Q: What does r2SCAN give for Ag2 In3 Ir1 Mg3 (P-62m)?
A: The DOS at E_F is 0.29 per eV per atom.